{"compound": "amorphous In-Ga-Zn oxide (In:Ga:Zn = 2:1:1)", "system": "Zn atom (neighbours O at 1.88, 2.04, 2.18 and 2.21 Å; H at 1.93 Å; nearest metal Ga at 2.85 Å; 1.93 Å from the defect) at an O vacancy holding one H (charge +1; as H on metal; the missing O was bonded to 2 In and 2 Zn; nearest metals Zn at 2.0 Å, In at 2.2 Å, In at 2.2 Å, Zn at 2.5 Å and Zn at 3.5 Å)", "method": "LAK ΔSCF on r²SCAN geometries", "remark": "not checked against measurements; a learned potential made the glass; without the cell's charged background, about 0.2 eV higher per unit of positive charge", "core-level Zn 2p binding-energy shift (relative to its element's mean in the defect-free film) [eV]": 0.60}
{"compound": "low-density amorphous InGaZnO4 (5.53 g/cm³)", "system": "Zn atom (neighbours O at 1.93, 2.02 and 2.06 Å; H at 1.82 Å; nearest metal Ga at 3.10 Å; 1.82 Å from the defect) at an O vacancy holding one H (charge +1; as H on metal; the missing O was bonded to 1 In, 1 Ga and 1 Zn; nearest metals Zn at 1.9 Å, In at 2.1 Å, Ga at 2.7 Å, Zn at 3.4 Å and Zn at 3.4 Å)", "method": "LAK ΔSCF on r²SCAN geometries", "remark": "not checked against measurements; a learned potential made the glass; includes a lasting rearrangement of the glass; without the cell's charged background, about 0.2 eV higher per unit of positive charge", "core-level Zn 2p binding-energy shift (relative to its element's mean in the defect-free film) [eV]": 0.75}
{"compound": "amorphous gallium zinc oxide with an atomic Ga:Zn ratio of 1:5", "system": "Zn atom (with a share of the trapped electrons; neighbours O at 1.92, 1.96 and 2.31 Å; nearest metal Ga at 2.60 Å; 1.61 Å from the defect) at an O vacancy (charge 0; the missing O was bonded to 1 Ga and 2 Zn; nearest metals Ga at 1.6 Å, Zn at 1.6 Å, Zn at 1.7 Å, Zn at 3.2 Å and Ga at 3.3 Å)", "method": "r²SCAN ΔSCF", "remark": "not checked against measurements; a learned potential made the glass", "core-level Zn 2p binding-energy shift (relative to its element's mean in the defect-free film) [eV]": 0.40}
{"compound": "amorphous indium zinc oxide with an atomic In:Zn ratio of 1:3", "system": "Zn atom (with a share of the trapped electrons; neighbours O at 2.00, 2.03 and 2.10 Å; nearest metal Zn at 2.52 Å; 2.41 Å from the defect) at interstitial H (charge -1; as a hydroxyl; nearest metals Zn at 2.2 Å, Zn at 2.4 Å, Zn at 2.4 Å, Zn at 2.4 Å and Zn at 2.4 Å)", "method": "LAK ΔSCF on r²SCAN geometries", "remark": "not checked against measurements; a learned potential made the glass; it may ionize in a larger cell; metals trap two of the electrons, and in HSE06 such forms are almost never as stable as charge +1; without the cell's charged background, about 0.2 eV higher per unit of positive charge", "core-level Zn 2p binding-energy shift (relative to its element's mean in the defect-free film) [eV]": -0.22}